Calculated properties

InGaP2 (P3m1) / DFT (PBEsol) / lattice parameter along the a axis: 3.986 Å / c lattice constant: 6.594 Å / ρ_calc: 4.511 g/cm^3 / nearest-neighbor distance averaged over all atoms: 2.405 Å / shortest Ga nearest-neighbour distance: 2.357 Å / distance from gallium to the furthest atom in its first coordination sphere: 2.416 Å